r2SCAN+U predicts that LiMn2F6 [C2] has a conduction-band effective mass of 9.70 m_e.